First-principles data

ScPd5S (space group P4/mmm)
functional: HSE06
E_form: -0.77 eV/atom

Pb2ZrHfO6 (space group R3m)
functional: r2SCAN
E_form: -2.74 eV/atom

A15 V3Pb
functional: HSE06
E_form: 0.14 eV/atom

Rh3P3ICl5 (space group P31m)
functional: MACE-MPA-0+D3(BJ) (machine-learned potential)
E_form: -0.78 eV/atom

La2GaFeO6 (space group R-3)
functional: HSE06
remark: not the ground state
E_form: -2.75 eV/atom

InGa4AlSb6 (space group P3m1)
functional: AM05
E_form: -0.11 eV/atom

In4BAsP2Sb2 (space group Cm)
functional: HSE06
E_form: -0.12 eV/atom

MnPt2Ga (space group P4/mmm)
functional: HSE06
remark: not the ground state
E_form: -0.81 eV/atom